Calculated properties

When BaLa5Se8 (space group I-4, No. 82) is calculated with r2SCAN+rVV10, the Ba-site Vzz is 3.23 ×10²¹ V/m², the Ba-site field-gradient asymmetry parameter is 0.00, the abs(CQ) for Ba is 18.5 MHz and the highest Ba NQR frequency is 9.23 MHz.
We ran DFT (r2SCAN) on YZrGe4 (space group Amm2) and found that its absorptive part of the interband relative permittivity at 3 eV is 17 and its absorptive part of the interband relative permittivity at 5 eV is 12.
We ran DFT (r2SCAN) on GdAu2Si2 (space group I4/mmm, No. 139) and found that its K0 is 125 GPa.
We ran r2SCAN+rVV10 on C7H5ClN2O2 (space group P-1, No. 2) and found that its bulk-to-shear modulus ratio is 2.14, its longitudinal wave velocity is 3.41 km s⁻¹, its shear wave velocity is 1.83 km s⁻¹, its mean sound velocity vm is 2.04 km s⁻¹, its characteristic Debye temperature Θ is 273 K and its theoretical minimum κL is 0.79 W m⁻¹ K⁻¹.